First-principles data

* HfNb2Re in No. 71: r²SCAN volumetric mass density 12.83 g/cm³, energy above the convex hull of competing phases 13 meV atom⁻¹, energy of cohesion 6.93 eV per atom, density of states at the Fermi energy 0.73 per eV per atom